Computed values

Experiment gives VRu (Pm-3m) a band gap of 0 eV (CsCl type, a metal, no gap). Within PBE, B2 VRu (Pm-3m) is found to have a computed band gap of 0.00 eV.
tetragonal KFeO2 (I-42d) was studied in r²SCAN, where its net spin moment equals 0.00 μB/atom.
orthorhombic TlCdI3 (Pnma) was studied in r²SCAN, where its net spin moment equals 0.00 μB/atom.
TlLuTe2 (R3m) was studied in HSE06, where its computed lowest direct bandgap equals 2.35 eV.
trigonal Cs4HgBi2 (P-3m1) was studied in r²SCAN+rVV10, where its mass density equals 5.60 g/cm^3, its energy relative to competing phases equals -21 meV per atom and its cohesive energy equals 1.80 eV atom⁻¹.
vacancy-ordered double perovskite Cs2HfI6 was studied in r²SCAN+rVV10, where its average sound velocity vm equals 1.34 km/s, its fastest elastic wave speed in any crystal direction equals 2.32 km/s, its minimum sound velocity over all directions equals 0.98 km/s, its longitudinal acoustic impedance of the polycrystalline aggregate equals 11.2 MRayl and its κ_min (Cahill, 300 K) equals 0.21 W/(m·K).
Within r²SCAN+rVV10, orthorhombic Li4Eu3Sb4 (Immm) is found to have an incompressibility of 41 GPa.
trigonal BaMgZnP2 (P-3m1) was studied in r²SCAN, where its atomic volume equals 23.6 Å^3/atom.
tetragonal Mn3RhAl4 (P4/mmm) was studied in r²SCAN, where its atomic volume equals 13.7 Å^3/atom.
Within r²SCAN, Sr3MgSn2 (P21/m) is found to have a computed band gap of 0.00 eV.
Within PBE against the same mixture, CaNi3In2 (P6/mmm) (compare: mixture) is found to have an E(compound) − E(competing-phase mixture) in DFT-PBE of -1 meV per atom.
Within r²SCAN+U, Ba2CoGeO6 (C2) is found to have a computed band gap of 1.80 eV.
orthorhombic EuMgPb (Pnma) was studied in r²SCAN, where its shear modulus equals 27 GPa and its elastic modulus equals 66 GPa.
Mn3Sb (I4/mmm) was studied in PBE, where its ΔHf equals 0.10 eV atom⁻¹.
orthorhombic BeB3 (Ima2) was studied in r²SCAN, where its net spin moment equals 0.00 μB/atom.
Within r²SCAN, rhombohedral NaLiBa2H6 (R-3m) is found to have a net spin moment of 0.00 μB/atom.
Within HSE06, hexagonal CsCdBr3 is found to have a net spin moment of 0.00 μB/atom.
Within r²SCAN+rVV10, tetragonal PbCdTeO6 (P42nm) is found to have a computed lowest direct bandgap of 0.12 eV.
AgFeSe2 (Pna21) was studied in r²SCAN+rVV10, where its computed lowest direct bandgap equals 0.77 eV.
Within r²SCAN, rhombohedral YCrF6 (R-3) is found to have a mass density of 3.50 g/cm^3, an energy relative to competing phases of 44 meV per atom and a cohesive energy of 5.36 eV atom⁻¹.
Within r²SCAN0, cubic Cs2CaBeF6 (Fm-3m) is found to have a net spin moment of 0.00 μB/atom.
Within r²SCAN, tetragonal Li2Ca (P4/mmm) is found to have a net spin moment of 0.00 μB/atom.
trigonal LaGaTeO6 (P312) was studied in r²SCANh, where its atomic volume equals 13.3 Å^3/atom.
Within r²SCAN+U+rVV10, triclinic Mn4NBr5 (P1) is found to have a highest magnetic moment on any atom of 4.04 Bohr magnetons, a saturation magnetisation μ_0M_s of 0.23 T and an energy change from FM to the most stable non-FM ordering of -98 meV per magnetic atom.